Simulation summary

| Crystal | Space group | System | Theory | Remark | Result | expt. |
|---|---|---|---|---|---|---|
| BiSrAs(001) surface | Cmcm, orthorhombic | 10.8 Å film | MACE-MPA-0 (machine-learned potential) | - | surface energy 0.4 J/m2 | - |
| Ag2Se | Pnma | (010) surface, 7.2 Å film | r2SCAN+D3(BJ)-ATM | - | E_vac − E_VBM 5.0 eV | - |
| MgBaSiS4 | P21/m, monoclinic | substitutional Sb impurity at the Mg site, 1 in 4 | HSE06 | doubtful | largest single-site spin moment (m_max) 0.361 μB | - |
| Sn2NiCa2 | C2/m, monoclinic | - | optB86b-vdW | - | electronic density of states near the Fermi level (within about 0.4 eV) 0.552 states/eV per atom | - |
| Cd3PbS4(010) surface | Cm, monoclinic | 10.5 Å film | N12 | - | computed band-gap energy 1.7 eV | - |
| B-Ta2O5 | C2/c, monoclinic | neutral H interstitial defect, 28-atom cell | HSE06 | - | computed largest Eg near the Fermi energy 4.017 eV; computed energy separation between the highest filled and lowest empty states 0.557 eV; total spin moment ms of the cell 1 μB; largest single-site spin moment (m_max) 0.489 μB | undoped Ta2O5 (phase not stated): band gap = 4.0 eV (approximate) |
| ZnCaBa | - | thin film exposing the (100) face, about 14 Å thick (on the ordered crystal's own axes), with Mg for the outermost Ca | LDA | - | electronic density of states near the Fermi level (within about 0.2 eV) 0.883 states/eV per atom | - |
| LiC2O2 | C2/m, monoclinic | substitutional Si impurity at the C site (site 2 of 2), 1 in 20 | vdW-DF3-opt2 | doubtful: it includes the strain energy of another functional's geometry | energy of substitution -0.2 eV | - |